Simulation summary

Crystal	Case	Method	Remark	Result
Al-site S at the [1-10] symmetric tilt Σ3 (112) grain boundary in CsCl-type RuAl	solute at the Al site with the most free volume, 1 atom per 0.87 nm²	r2SCAN meta-GGA	not checked against measurements; the host has moments that may be an artifact	segregation energy E_seg (zero: solute substituting in bulk RuAl, negative: bound) 0.36 eV
Mn substituting for Al at the coincidence interface of RuAl(110) with Ti-terminated TiN(111)	solute coverage 1 atom per 1.64 nm², 13:21 coincidence cell, 11.3° rotation, TiN strained 1.7% and -1.2%	RPBE	not checked against measurements; an idealized interface, with no sites tried inside the TiN	impurity segregation energy at the most favourable site with respect to a substitutional lattice site in bulk RuAl (negative = exothermic) -0.04 eV